According to HSE06+D3, an atomically thin sheet of monoclinic Mo2Se3Te in P2/m (2 layers) has a mean distance to the nearest neighbour of 2.538 Å, a height between the outermost atoms of 10.25 Å and a mean spacing of the layers of 6.594 Å. At the HISS level, a (100)-oriented surface of tetragonal HfGeO4 (hafnium germanate) in P-42_1m (6.9 Å film) shows a calculated band gap of 5.96 eV. At the DFT (LDA) level, a tetragonal BaCaSb(100) slab in P4/nmm (7.4 Å film) shows a work function of 2.89 eV. At the hybrid DFT (HSE06) level, a monoclinic Y2Cu2O5(100) slab in C2/m (5.7 Å film) (remark: doubtful: it includes the strain energy of another functional's geometry) shows a surface energy of 0.75 J/m2.